ZnPb$_{4}$S$_{4}$Se [R3m] was studied in DD-RSH-CAM+SOC, where its calculated lowest direct band-gap energy E$_{dir}$ equals 0.990 eV.
Within PBEsol, InAl4P2As3 [R3m] is found to have a calculated lowest direct band-gap energy E$_{dir}$ of 1.142 eV.
zincblende zinc sulfide [F$\bar{4}$3m] ((111) biaxial strain, ε = -3%) was studied in HSEsol, where its calculated lowest direct band-gap energy E$_{dir}$ equals 3.248 eV. In the lab, unstrained ZnS (zinc blende, F-43m) shows a band gap of 3.7 eV.
zincblende magnesium selenide [F$\bar{4}$3m] was studied in SCAN, where its calculated lowest direct band-gap energy E$_{dir}$ equals 3.336 eV. When MgSe (F-43m) is measured, the band gap is 4.05 eV (zinc blende, 300 K).
Within evGW@r²SCAN, CdH$_{4}$O$_{2}$Br$_{2}$ [C2/m] is found to have a calculated lowest direct band-gap energy E$_{dir}$ of 6.590 eV.
Within HSE06, Ti$_{3}$HfO$_{8}$ [P2/m] is found to have a calculated lowest direct band-gap energy E$_{dir}$ of 3.598 eV.
Within HSE06, AlGa$_{2}$In$_{3}$As$_{6}$ [Pmm2] is found to have a calculated lowest direct band-gap energy E$_{dir}$ of 0.987 eV.
Al$_{2}$InP$_{2}$N [Imm2] was studied in SCAN, where its calculated lowest direct band-gap energy E$_{dir}$ equals 1.283 eV.
GeSi$_{5}$ [P3m1] (under 1.5 GPa pressure) was studied in GFN1-xTB (tight binding), where its calculated lowest direct band-gap energy E$_{dir}$ equals 1.136 eV.
Within HSE06, Nb$_{2}$TiBaO$_{8}$ [P$\bar{3}$m1] (+3% [11$\bar{2}$0] uniaxial strain, lateral dimensions fixed) is found to have a calculated lowest direct band-gap energy E$_{dir}$ of 4.470 eV.
Within DD-PBE0, MgCdO2 [R-3m] (+2% biaxial strain in the (0001) plane, other dimensions held) is found to have a calculated lowest direct band-gap energy E$_{dir}$ of 3.480 eV.
InAl4PAs4 [R3m] was studied in r2SCAN, where its calculated lowest direct band-gap energy E$_{dir}$ equals 1.625 eV.
strontium aluminum tantalate (Sr$_{2}$AlTaO$_{6}$) [I4/m] was studied in HSE06, where its calculated lowest direct band-gap energy E$_{dir}$ equals 5.270 eV, its G$_{H}$ equals 117.3 GPa, its polycrystalline Young's modulus (Hill) equals 291.2 GPa, its second-order elastic constant C$_{11}$ equals 351.8 GPa, its second-order elastic constant C$_{12}$ equals 89.12 GPa and its second-order elastic constant C$_{13}$ equals 121.3 GPa.
Within HSE06, LaAcK$_{2}$Se$_{4}$ [P2/m] is found to have a calculated lowest direct band-gap energy E$_{dir}$ of 3.202 eV and a hole effective mass (harmonic mean over directions) of 0.613 m₀.
Within r2SCAN, strontium iodide (SrI$_{2}$) [P$\bar{6}$2m] (same cell size and shape as BaI$_{2}$) is found to have a calculated lowest direct band-gap energy E$_{dir}$ of 3.644 eV.
BaMg2Sb2 [I4/mmm] was studied in r2SCAN, where its calculated lowest direct band-gap energy E$_{dir}$ equals 1.011 eV.
Within GW (G0W0 from PBEsol), CrVO4-type indium phosphate [Cmcm] is found to have a calculated lowest direct band-gap energy E$_{dir}$ of 5.246 eV.
Within CAM-B3LYP, Zn$_{3}$Mg$_{2}$S$_{3}$Te$_{2}$ [R3m] (remark: doubtful: the k-mesh, or the interpolation on it, may be too coarse) is found to have a calculated lowest direct band-gap energy E$_{dir}$ of 4.950 eV.
Within GW (G0W0 from r²SCAN), Mn$_{2}$GeSe$_{4}$ [I$\bar{4}$2m] is found to have a calculated lowest direct band-gap energy E$_{dir}$ of 2.363 eV.
Within WC, HgMgS$_{2}$ [P$\bar{4}$m2] is found to have a calculated lowest direct band-gap energy E$_{dir}$ of 1.008 eV.
HfAs$_{2}$O$_{6}$F$_{2}$ [P$\bar{3}$m1] was studied in r²SCAN+D3(BJ), where its calculated lowest direct band-gap energy E$_{dir}$ equals 4.641 eV.
Within GW (G0W0 from r²SCAN), ScYCs$_{2}$S$_{4}$ [P$\bar{3}$m1] is found to have a calculated lowest direct band-gap energy E$_{dir}$ of 4.337 eV.
SnSi3 [Pmmn] (-3% uniaxial strain along [010]) was studied in CAM-B3LYP, where its calculated lowest direct band-gap energy E$_{dir}$ equals 3.660 eV.
LiClF2 [C2/m] was studied in r²SCAN0, where its calculated lowest direct band-gap energy E$_{dir}$ equals 4.793 eV.
Cs2AuBr [P4/mmm] was studied in BEEF-vdW, where its calculated lowest direct band-gap energy E$_{dir}$ equals 2.942 eV.
Within LDA, AgCsBr$_{2}$ [R$\bar{3}$m] is found to have a calculated lowest direct band-gap energy E$_{dir}$ of 2.011 eV.
rhombohedral Al4C3 [R-3m] (+2% uniaxial strain along [11-20]) was studied in GW (G0W0 from HSE06), where its calculated lowest direct band-gap energy E$_{dir}$ equals 2.975 eV.
wurtzite cadmium selenide [P6$_{3}$mc] (under 4 GPa pressure) was studied in PBEsol, where its calculated lowest direct band-gap energy E$_{dir}$ equals 0.664 eV. Experiment gives CdSe (hexagonal, P63mc) at ambient pressure a band gap of 1.74 eV.
Within WC, half-Heusler BiNiY is found to have a calculated lowest direct band-gap energy E$_{dir}$ of 0.737 eV.
NaMgBN2 [I-4m2] was studied in PBEsol, where its calculated lowest direct band-gap energy E$_{dir}$ equals 2.791 eV.
Tl$_{2}$CaTe$_{4}$ [Cccm] was studied in r2SCAN, where its calculated lowest direct band-gap energy E$_{dir}$ equals 0.362 eV.
Zn$_{2}$STe [P3m1] (+3% [11$\bar{2}$0] uniaxial strain, lateral dimensions fixed) was studied in HSE06, where its calculated lowest direct band-gap energy E$_{dir}$ equals 1.220 eV, its strain-induced change in total energy equals 6.108 meV per atom and its uniaxial stress σ (positive in tension) equals 2.599 GPa.